Computed values

CClF3 (chlorotrifluoromethane) (space group R3m) by the Bethe-Salpeter equation for an X-ray absorption spectrum (on r²SCAN's bands) => Bethe–Salpeter Cl 1s photoabsorption cross section at the lowest-energy peak 0.35 Mb